| compound | symmetry | system | method | remark | result | experiment |
|---|---|---|---|---|---|---|
| 4H-Ge | P63/mmc | started as P63/mmc | Tersoff (force field) | - | K$_{0}$ 76 GPa | Ge (diamond, Fd-3m): bulk modulus = 77.2 GPa (298 K) |
| orthorhombic SrCaZrMoO6 | Pmmm, no. 47 | on the lattice of SrCaZrMnO6 | DFT (PBEsol) | - | mean nearest-neighbor separation 2.105 Å; mean bond length between the Mo site and its 6 nearest neighbours 1.940 Å | - |
| TaNbO5 | Pm | at 4.5 GPa | PET-MAD-S 1.6+D3(BJ) (machine-learned potential) | - | average volume per atom 13.4 Å^3/atom | - |
| Pb2TiSnO6 | Fm-3m | - | revPBE | doubtful: it includes the strain energy of another functional's geometry | formation energy -1.64 eV per atom | - |
| MoN$_{2}$W | P$\bar{3}$m1, No. 164 | +1.6% biaxial strain parallel to (10$\bar{1}$0) | MACE-MPA-0 (machine-learned potential) | - | total energy per atom referenced to zero strain 12.86 meV atom⁻¹; mean in-plane stress σ$_{∥}$ (positive = tensile) 12.63 GPa | - |
| Heusler AlMn$_{2}$V | Fm$\bar{3}$m, No. 225 | - | DFT (PBEsol) | doubtful; without LO-TO splitting | highest-frequency Γ mode without LO–TO splitting 384 cm-1 | - |
| CuSbTe$_{2}$ | P$\bar{4}$m2, No. 115 | - | HSE06 hybrid DFT | - | theoretical E$_{gap}$ 0.00 eV | - |
| CoGe$_{2}$NiPd$_{2}$Si$_{2}$ | Pm, No. 6 | - | LAK | doubtful: it includes the strain energy of another functional's geometry | formation energy -0.12 eV per atom | - |